Simulation summary

When bis(tert-butylimido)bis(dimethylamido)molybdenum adsorbed on a full inhibitor layer of butanethiol (bound by BuSH → C4H9S* + ½ H2; 5.6 per nm²) on clean TiN (100) facet (1.78 nm² cell) is calculated with rev-vdW-DF2//r2SCAN+rVV10 (remark: not checked against measurements; the reference layer relaxed to a lower form), the non-dissociative adsorption energy (negative if bound) is -0.50 eV. We ran optB88-vdW//r2SCAN+rVV10 on bis(ethylcyclopentadienyl)ruthenium adsorbed on amorphous Al2O3 surface with an OH density of 7.2 nm⁻² (1.11 nm² cell) (remark: not checked against measurements; includes a surface proton's move; one patch of a glass that a learned potential made; the slab has a lower form) and found that its non-dissociative adsorption energy (negative if bound) is -1.34 eV. We ran rev-vdW-DF2//r2SCAN+rVV10 on ethanethiol adsorbed on clean (110) surface of molybdenum (1.12 nm² cell) (remark: this method missed its lab check on desorption) and found that its non-dissociative adsorption energy (negative if bound) is -1.73 eV. We ran optB88-vdW//r2SCAN+rVV10 on HfCl4 adsorbed on a full inhibitor layer of ethanol (bound by EtOH → C2H5O* + ½ H2; 6.7 per nm²) on clean (110) surface of tungsten (1.48 nm² cell) (remark: not checked against measurements) and found that its non-dissociative adsorption energy (negative if bound) is -0.55 eV. We ran r2SCAN+rVV10 on tetrakis(dimethylamido)hafnium adsorbed on clean NiAl (110) facet (0.92 nm² cell) (remark: not checked against measurements; crowded by its periodic images) and found that its non-dissociative adsorption energy (negative if bound) is -2.44 eV. When MoO2Cl2 adsorbed on amorphous WO3 slab with a surface OH density of 4.1 per nm², modeling the native oxide on tungsten (1.46 nm² cell) is calculated with rev-vdW-DF2//r2SCAN+rVV10 (remark: not checked against measurements; one patch of a glass that a learned potential made), the non-dissociative adsorption energy (negative if bound) is -0.54 eV. We ran rev-vdW-DF2//r2SCAN+rVV10 on bis(ethylcyclopentadienyl)ruthenium adsorbed on a full inhibitor layer of pyridine (bound by pyridine + H* → C5H6N*; 1.4 per nm²) on amorphous TiO2 surface with an OH density of 4.1 nm⁻² (1.46 nm² cell) (remark: not checked against measurements; one patch of a glass that a learned potential made; the reference layer relaxed to a lower form) and found that its non-dissociative adsorption energy (negative if bound) is -0.82 eV. We ran r2SCAN+rVV10 on tris(dimethylamino)silane adsorbed on methylated amorphous SiO2 (a model of SiOCH), with 2.8 Si-CH3 and 1.4 OH per nm² (1.45 nm² cell) (remark: not checked against measurements; one patch of a glass that a learned potential made; the slab may have a lower form) and found that its non-dissociative adsorption energy (negative if bound) is -0.88 eV. We ran rev-vdW-DF2//r2SCAN+rVV10 on bis(2,4-dimethylpentadienyl)ruthenium adsorbed on hydroxylated monoclinic ZrO2(-111) facet bearing 4.5 bridging OH groups per square nanometer (1.33 nm² cell) (remark: not checked against measurements) and found that its non-dissociative adsorption energy (negative if bound) is -0.87 eV. When pivalic acid adsorbed on bare Ru(0001) (1.01 nm² cell) is calculated with optB88-vdW//r2SCAN+rVV10 (remark: not checked against measurements), the non-dissociative adsorption energy (negative if bound) is -1.12 eV. We ran r2SCAN+rVV10 on Hf(NO3)4 adsorbed on a full inhibitor layer of acetylacetone (enol) (bound by Hacac + NH2* → C5H7O2* + NH3; 3.4 per nm²), less one molecule per cell, on NH2/NH-terminated amorphous Si3N4 (4.3 NH2/nm², 4.3 NH/nm²) (1.16 nm² cell) (remark: not checked against measurements; one patch of a glass that a learned potential made; the slab has a lower form) and found that its non-dissociative adsorption energy (negative if bound) is -1.72 eV. When tricarbonyl(trimethylenemethane)ruthenium adsorbed on a full inhibitor layer of hexafluoroacetylacetone (enol) (bound by Hhfac → C5HO2F6* + ½ H2; 2.7 per nm²), less one molecule per cell, on clean (111) surface of copper (1.48 nm² cell) is calculated with r2SCAN+rVV10 (remark: not checked against measurements; the inhibitors move aside, over an unknown barrier), the non-dissociative adsorption energy (negative if bound) is -1.28 eV. When tetrakis(dimethylamido)hafnium adsorbed on a full inhibitor layer of bis(dimethylamino)dimethylsilane (bound by SiMe2(NMe2)2 → SiC4H12N* + C2H6N*; 1.3 per nm²), less one molecule per cell, on bare TiSi2(001) in the C54 phase (1.57 nm² cell) is calculated with optB88-vdW//r2SCAN+rVV10 (remark: not checked against measurements; includes a rearrangement of the surface; the slab has a lower form), the non-dissociative adsorption energy (negative if bound) is -3.16 eV. When HfCl4 adsorbed on a full inhibitor layer of acetylacetone (enol) (bound by Hacac + OH* → C5H7O2* + H2O; 2.5 per nm²) on OH-terminated disordered RuO2 layer on Ru(0001) at 3.8 OH/nm², modelling native ruthenium oxide (1.57 nm² cell) is calculated with optB88-vdW//r2SCAN+rVV10 (remark: not checked against measurements; its electronic state is in doubt; one patch of a glass that a learned potential made), the non-dissociative adsorption energy (negative if bound) is -1.75 eV. When MoCl5 adsorbed on a full inhibitor layer of 3-hexyne (bound by hexyne + H* → C6H11*; 2.5 per nm²) on amorphous HfO2 surface with an OH density of 6.7 nm⁻² (1.19 nm² cell) is calculated with r2SCAN+rVV10 (remark: not checked against measurements; one patch of a glass that a learned potential made; the adsorbed precursor is ionized, so this holds only at about one per cell), the non-dissociative adsorption energy (negative if bound) is -1.17 eV. We ran ωB97M-V//r2SCAN+rVV10 on HfCl4 adsorbed on a full inhibitor layer of acetylacetone (enol) (bound by Hacac + OH* → C5H7O2* + H2O; 3.1 per nm²) on amorphous Ta2O5 with 4.7 OH per nm² (1.27 nm² cell) (remark: not checked against measurements; one patch of a glass that a learned potential made; the slab has a lower form) and found that its non-dissociative adsorption energy (negative if bound) is -2.01 eV.